Simulation summary

Within scalar-relativistic ωB97M-V, an isolated system of one neutral silicon atom and one neutral potassium atom (lowest-energy electronic solution found, vs. two non-interacting atoms) (remark: not checked against measurements) is found to have an interaction energy (0.45 Å apart) of 884.9 eV, an interaction energy (0.5 Å apart) of 658.0 eV, an interaction energy (0.6 Å apart) of 392.4 eV, an interaction energy (0.7 Å apart) of 254.7 eV, an interaction energy (0.8 Å apart) of 175.5 eV and an interaction energy (0.9 Å apart) of 122.4 eV.
Within scalar-relativistic LDA, an isolated pair of neutral Be and Te atoms (lowest electronic state found, relative to the separate atoms) (remark: not checked against measurements) is found to have an interaction energy (1.5 Å apart) of 2.609 eV, an interaction energy (1.6 Å apart) of 0.158 eV, an interaction energy (1.8 Å apart) of -2.424 eV and an interaction energy (2 Å apart) of -3.191 eV.
Within scalar-relativistic r2SCAN, an isolated system of one neutral magnesium atom and one neutral rhenium atom (lowest-energy electronic solution found, vs. two non-interacting atoms) (remark: not checked against measurements) is found to have an interaction energy (0.25 Å apart) of 8533.5 eV, an interaction energy (0.3 Å apart) of 5423.4 eV, an interaction energy (0.35 Å apart) of 3622.0 eV, an interaction energy (0.4 Å apart) of 2520.6 eV, an interaction energy (0.45 Å apart) of 1802.7 eV and an interaction energy (0.5 Å apart) of 1308.0 eV.
an isolated pair of neutral Zn and Sb atoms (lowest electronic state found, relative to the separate atoms) was studied in scalar-relativistic LDA (remark: not checked against measurements), where its interaction energy (2.2 Å apart) equals -0.337 eV, its interaction energy (2.4 Å apart) equals -0.569 eV and its interaction energy (2.6 Å apart) equals -0.605 eV.
an isolated system of one neutral sulfur atom and one neutral cesium atom (lowest-energy electronic solution found, vs. two non-interacting atoms) was studied in scalar-relativistic PBE0 (remark: not checked against measurements), where its interaction energy (0.6 Å apart) equals 927.8 eV, its interaction energy (0.7 Å apart) equals 561.6 eV, its interaction energy (0.8 Å apart) equals 360.7 eV, its interaction energy (0.9 Å apart) equals 244.4 eV, its interaction energy (1 Å apart) equals 168.4 eV and its interaction energy (1.1 Å apart) equals 116.3 eV.
an isolated system of one neutral sulfur atom and one neutral ruthenium atom (lowest-energy electronic solution found, vs. two non-interacting atoms) was studied in scalar-relativistic r2SCAN (remark: not checked against measurements), where its interaction energy (0.6 Å apart) equals 739.3 eV, its interaction energy (0.7 Å apart) equals 449.2 eV, its interaction energy (0.8 Å apart) equals 278.1 eV, its interaction energy (0.9 Å apart) equals 168.2 eV, its interaction energy (1 Å apart) equals 100.9 eV and its interaction energy (1.1 Å apart) equals 61.07 eV.
Within scalar-relativistic MP2, an isolated pair of neutral As and Tl atoms (lowest electronic state found, relative to the separate atoms) (remark: not checked against measurements; lacks spin-orbit coupling, which matters here) is found to have an interaction energy (1.8 Å apart) of 4.609 eV, an interaction energy (2 Å apart) of 0.950 eV, an interaction energy (2.2 Å apart) of -0.410 eV and an interaction energy (2.4 Å apart) of -1.083 eV.
Within scalar-relativistic Hartree-Fock, an isolated system of one neutral chromium atom and one neutral thallium atom (lowest-energy electronic solution found, vs. two non-interacting atoms) (remark: not checked against measurements; lacks spin-orbit coupling, which matters here) is found to have an interaction energy (1.6 Å apart) of 19.07 eV, an interaction energy (1.8 Å apart) of 8.993 eV, an interaction energy (2 Å apart) of 4.172 eV, an interaction energy (2.2 Å apart) of 1.838 eV, an interaction energy (2.4 Å apart) of 0.726 eV and an interaction energy (2.6 Å apart) of 0.217 eV.